First-principles data

Task: estimate the PBEsol result for HfZrNbN3 (P-6m2).
Answer: calculated band-gap energy 0.00 eV

Task: estimate the HSE06 result for InAl3P3As (P3m1) (remark: doubtful: it includes the strain energy of another functional's geometry).
Answer: formation enthalpy -0.58 eV/atom